{"formula": "BaGeSiS₄", "sg": "P2₁/m, No. 11", "case": "substitutional N impurity at the S site, 4f site at (0.29, 0.5, 0.59)", "xc": "DD-RSH-CAM", "transition level (+/−) above E_v [eV]": 1.62, "transition level (+/−) below E_c [eV]": 2.38}
{"formula": "LaFe₂Al₈(010) surface", "sg": "Pbam, No. 55", "case": "terminated by Al over LaAl, Al, Al, Al, Fe, Fe, Al and 3 Al", "xc": "r2SCAN", "surface relaxation Δz of the outer Al atoms (relative to the slab center, outward positive) [Å]": -0.05}
{"formula": "CrTiS4", "sg": "C2/m", "xc": "r2SCAN+rVV10", "E_exf per unit area [meV/Å²]": 22.3, "exfoliation energy [meV atom⁻¹]": 72, "exfoliation energy E_exf referenced to a more stable stacking sequence [meV/Å²]": 22.9, "density of states D(E_F) of the free-standing layer [per eV per atom]": 0.32, "Φ_monolayer [eV]": 6.43}
{"formula": "SrRh₅As₂(011) surface", "sg": "Immm, No. 71", "case": "terminated by a half-occupied layer of Sr over Rh", "xc": "r2SCAN", "γ_surf [J/m^2]": 1.5}
{"formula": "RbSm3F10", "sg": "Fm-3m", "case": "(111) surface, ending in 3 F over 3 F and RbSm3, from the bulk band edges", "xc": "HSE06", "remark": "4f levels left out", "conduction band minimum below the vacuum level [eV]": 0.8}
{"formula": "CuTaS₃(102) surface", "sg": "Pnma, No. 62", "case": "terminated by S over S", "xc": "r2SCAN", "surface relaxation Δz of the outer S atoms (relative to the slab center, outward positive) [Å]": 0.04}
{"formula": "Ca₂Hf₃O₈(100) surface", "sg": "C2/m, No. 12", "case": "terminated by Ca over 4 O", "xc": "r2SCAN", "surface relaxation Δz of the outer Ca atoms (relative to the slab center, outward positive) [Å]": -0.42}
{"formula": "La₂Rh₅B₄(001) surface", "sg": "Fmmm, No. 69", "case": "terminated by a half-occupied layer of Rh over La", "xc": "r2SCAN", "surface relaxation Δz of the outer Rh atoms (relative to the slab center, outward positive) [Å]": -0.13}
{"formula": "Au₃NbTe₄", "sg": "P-43m, No. 215", "case": "substitutional Ti impurity at the Nb site", "xc": "r2SCAN+rVV10 with HSE06 band edges", "acceptor level (0/−) above E_v [eV]": 0.05, "acceptor level (0/−) below E_c [eV]": 1.52}
{"formula": "MgGa₂SiN₄", "sg": "I-42m, No. 121", "case": "substitutional O impurity at the N site", "xc": "r2SCAN with HSE06 band edges", "remark": "further charges may be stable", "no. of unpaired electrons for defect charge +1": 0.00, "no. of unpaired electrons for defect charge 0": 1}
{"formula": "Cu₃N", "sg": "Pm-3m, No. 221", "case": "N self-interstitial, chemical potentials set by the host's decomposition products", "xc": "r2SCAN with HSE06 band edges", "remark": "further charges may be stable", "midgap formation energy [eV]": 3.88}
{"formula": "Sr2SiTe2S2", "sg": "P21/m", "case": "(10-1) surface, ending in Sr over Te, from the bulk band edges", "xc": "r2SCAN+rVV10", "conduction band minimum below the vacuum level [eV]": 2.8}
{"formula": "diopside (CaMgSi₂O₆)", "sg": "C2/c, No. 15", "case": "substitutional Al impurity at the Si site", "xc": "r2SCAN with HSE06 band edges", "no. of unpaired electrons for defect charge +2": 1, "no. of unpaired electrons for defect charge +1": 0.00, "no. of unpaired electrons for defect charge 0": 1, "no. of unpaired electrons for defect charge -1": 0.00}
{"formula": "hexagonal La2O3", "sg": "P-3m1", "case": "Ge on La's site next to Zr on La's site", "xc": "PBE0", "remark": "the host may rearrange around Ge_La–Zr_La(+3)", "triple donor level (3+/2+) above E_v [eV]": 0.78}
{"formula": "Cs₂Al₂O(PO₄)₂(1-11) surface", "sg": "P-1, No. 2", "case": "terminated by O over O and AlO", "xc": "r2SCAN", "surface relaxation Δz of the outer O atoms (relative to the slab center, outward positive) [Å]": -1.04}
{"formula": "Ba₂NH", "sg": "R-3m, No. 166", "case": "substitutional Na impurity at the Ba site", "xc": "r2SCAN with HSE06 band edges", "remark": "further charges may be stable", "transition level (2+/−) above E_v [eV]": 1.07, "transition level (2+/−) below E_c [eV]": 0.91}